Compound, Symmetry, Theory, Remark, Result
Zr4CoAg, P4/mmm, r2SCAN, -, density 7.365 g/cm³; mean distance to the nearest neighbour 2.915 Å; lattice constant a 3.225 Å; lattice constant c 11.52 Å; mean distance from the Zr site to its first shell of neighbours 3.096 Å
CuNb2S5O, "P1, #1", r2SCAN, -, density 3.683 g/cm³; mean distance to the nearest neighbour 2.164 Å; lattice constant a 4.939 Å; lattice constant b 6.037 Å; lattice constant c 7.497 Å; mean distance from O to its 2 nearest neighbours 1.945 Å
B4AsN3, "P-43m, #215", HSE06, -, density 4.361 g/cm³; mean distance to the nearest neighbour 1.684 Å; lattice constant a 3.936 Å; mean distance from N to its 4 nearest neighbours 1.657 Å; mean distance from As to its 4 nearest neighbours 1.867 Å
HfSn3S8, "P-3m1, #164", r2SCAN+D3(BJ), -, density 4.763 g/cm³; mean distance to the nearest neighbour 2.562 Å; lattice constant a 7.317 Å; lattice constant c 5.948 Å; mean distance from Hf to its 6 nearest neighbours 2.563 Å; mean distance from Sn to its 6 nearest neighbours 2.569 Å
Rb4SSe, "P4/mmm, #123", r2SCAN, -, density 3.036 g/cm³; mean distance to the nearest neighbour 3.405 Å; lattice constant a 5.591 Å; lattice constant c 7.923 Å; mean distance from the Rb site to its 10 nearest neighbours 3.744 Å
LaY3O6, Cm, r2SCAN, -, density 5.833 g/cm³; mean distance to the nearest neighbour 2.265 Å; lattice constant a 13.43 Å; lattice constant b 3.678 Å; lattice constant c 6.563 Å; β of the conventional cell 118.2 °
CsNaMg2AsP, "Imm2, #44", r2SCAN, -, density 3.041 g/cm³; mean distance to the nearest neighbour 2.883 Å; lattice constant a 6.259 Å; lattice constant b 6.266 Å; lattice constant c 17.29 Å; mean distance from P to its 4 nearest neighbours 2.613 Å
BeCdSn2Bi4, "I-4, #82", r2SCAN, -, density 7.204 g/cm³; mean distance to the nearest neighbour 2.691 Å; lattice constant a 6.474 Å; lattice constant c 13.14 Å; mean distance from the Bi site to its first shell of neighbours 2.556 Å
MgAs2, "I4122, #98", r2SCAN, -, density 3.995 g/cm³; mean distance to the nearest neighbour 2.529 Å; lattice constant a 7.936 Å; lattice constant c 4.597 Å; mean distance from Mg to its 4 nearest neighbours 2.666 Å
SnN3Cl, P21/m, PBEsol, -, density 4.001 g/cm³; mean distance to the nearest neighbour 1.760 Å; lattice constant a 5.410 Å; lattice constant b 4.053 Å; lattice constant c 7.510 Å; β of the conventional cell 98.59 °
K4CdBi2, "R-3m, #166", PBEsol, -, density 3.562 g/cm³; mean distance to the nearest neighbour 3.233 Å; lattice constant a 6.083 Å; lattice constant c 29.98 Å; mean distance from the Bi site to its first shell of neighbours 2.725 Å
AgZrZn2, "P4/mmm, #123", r2SCAN, -, density 8.107 g/cm³; mean distance to the nearest neighbour 2.762 Å; lattice constant a 3.127 Å; lattice constant c 6.910 Å; mean distance from the Ag site to its 12 nearest neighbours 2.853 Å
La2RuSe, "R-3m, #166", r2SCAN, -, density 6.858 g/cm³; mean distance to the nearest neighbour 2.970 Å; lattice constant a 4.225 Å; lattice constant c 21.52 Å; mean distance from the Ru site to its 6 nearest neighbours 2.909 Å
Y2Pt2Te, "P-6m2, #187", r2SCAN, -, density 8.951 g/cm³; mean distance to the nearest neighbour 2.912 Å; lattice constant a 4.418 Å; lattice constant c 7.635 Å; mean distance from the Pt site to its 3 nearest neighbours 2.551 Å
SrCd2Si2, I4/mmm, PBEsol, -, density 5.611 g/cm³; mean distance to the nearest neighbour 2.707 Å; lattice constant a 4.501 Å; lattice constant c 10.77 Å; mean distance from the Si site to its 5 nearest neighbours 2.641 Å
BaSrI2Cl2, "R3m, #160", r2SCAN, -, density 3.929 g/cm³; mean distance to the nearest neighbour 3.164 Å; lattice constant a 5.618 Å; lattice constant c 25.50 Å; mean distance from Cl to its 4 nearest neighbours 3.356 Å; mean distance from I to its 4 nearest neighbours 3.365 Å
Ca10CuAg, "I4/mmm, #139", r2SCAN, -, density 2.190 g/cm³; mean distance to the nearest neighbour 3.467 Å; lattice constant a 5.322 Å; lattice constant c 30.62 Å; mean distance from Ag to its 8 nearest neighbours 3.171 Å; mean distance from Cu to its 8 nearest neighbours 3.171 Å
Mg3Sc4Rh, "P4/mmm, #123", r2SCAN, -, density 3.402 g/cm³; mean distance to the nearest neighbour 3.014 Å; lattice constant a 3.285 Å; lattice constant c 16.08 Å; mean distance from the Rh site to its 8 nearest neighbours 2.789 Å
CaPtZnAl2, "I4mm, #107", r2SCAN, -, density 6.184 g/cm³; mean distance to the nearest neighbour 2.633 Å; lattice constant a 4.150 Å; lattice constant c 11.06 Å; mean distance from the Ca site to its 16 nearest neighbours 3.327 Å
Ti3SeS, "Cmcm, #63", r2SCAN, -, density 4.584 g/cm³; mean distance to the nearest neighbour 2.500 Å; lattice constant a 4.692 Å; lattice constant b 16.75 Å; lattice constant c 4.696 Å; mean distance from the Ti site to its first shell of neighbours 2.685 Å
AgAsSe, "Pnma, #62", r2SCAN, -, density 5.663 g/cm³; mean distance to the nearest neighbour 2.438 Å; lattice constant a 12.39 Å; lattice constant b 4.006 Å; lattice constant c 6.186 Å; mean distance from the As site to its 4 nearest neighbours 2.519 Å
Sc2TiN2, R-3m, PBEsol, -, density 4.284 g/cm³; mean distance to the nearest neighbour 2.149 Å; lattice constant a 3.109 Å; lattice constant c 23.02 Å; mean distance from the Ti site to its 6 nearest neighbours 2.157 Å
Zr4VCr3Ge4, "C2/m, #12", r2SCAN, "doubtful: the cells may be in different spin or electronic states, so their differences needn't come from the stated change", density 6.908 g/cm³; mean distance to the nearest neighbour 2.681 Å; mean distance from V to its 8 nearest neighbours 2.668 Å; mean distance from Cr to its 8 nearest neighbours 2.659 Å
LuZrPSe, "R3m, #160", r2SCAN, -, density 7.572 g/cm³; mean distance to the nearest neighbour 2.665 Å; lattice constant a 3.772 Å; lattice constant c 20.08 Å; mean distance from the Lu site to its 6 nearest neighbours 2.794 Å
KCd2InTeSe3, "Cm, #8", r2SCAN, -, density 4.736 g/cm³; mean distance to the nearest neighbour 2.698 Å; lattice constant a 9.158 Å; lattice constant b 9.918 Å; lattice constant c 7.138 Å; β of the conventional cell 126.5 °
Bi8Te3S9, "Pm, #6", r2SCAN+D3(BJ), -, density 7.054 g/cm³; mean distance to the nearest neighbour 2.693 Å; lattice constant a 11.29 Å; lattice constant b 4.085 Å; lattice constant c 11.96 Å; β of the conventional cell 90.48 °
Ca2ZnNAs, "P21/m, #11", r2SCAN, -, density 3.981 g/cm³; mean distance to the nearest neighbour 2.203 Å; lattice constant a 6.675 Å; lattice constant b 3.843 Å; lattice constant c 7.995 Å; β of the conventional cell 107.5 °
TiMoP, "Pmmn, #59", PBEsol, -, density 6.726 g/cm³; mean distance to the nearest neighbour 2.470 Å; lattice constant a 3.283 Å; lattice constant b 3.938 Å; lattice constant c 6.674 Å; mean distance from the Mo site to its 8 nearest neighbours 2.585 Å
Mg5ZnTe3Se3, "R3, #146", r2SCAN, -, density 3.831 g/cm³; mean distance to the nearest neighbour 2.579 Å; lattice constant a 7.556 Å; lattice constant c 21.21 Å; mean distance from Te to its 4 nearest neighbours 2.737 Å
Al3InP4, "Cm, #8", r2SCAN, -, density 3.060 g/cm³; mean distance to the nearest neighbour 2.387 Å; lattice constant a 14.62 Å; lattice constant b 3.934 Å; lattice constant c 6.814 Å; β of the conventional cell 117.7 °
Cu2Sn, "Fd-3m, #227", r2SCAN, -, density 8.884 g/cm³; mean distance to the nearest neighbour 2.678 Å; lattice constant a 7.163 Å; mean distance from the Sn site to its 16 nearest neighbours 3.003 Å
TaPt2Se2S3Te, Cm, r2SCAN+D3(BJ), -, density 8.250 g/cm³; mean distance to the nearest neighbour 2.439 Å; lattice constant a 13.18 Å; lattice constant b 3.563 Å; lattice constant c 8.450 Å; β of the conventional cell 104.9 °